According to HSE12s, the (110) surface of Fe2CoPd3 (P4/mmm) (3.7 Å film) has a D(E) averaged from about 0.2 eV below to about 0.2 eV above EF of 0.360 states/eV per atom, an electron spin polarization in an energy window around EF of -11.15 % and a maximum atom-resolved spin moment of 3.647 μB. At the HSE12s level, the (110) surface of Sr2AgBi (Fm-3m) (8.4 Å film) shows a calculated energy band gap of 0.00 eV.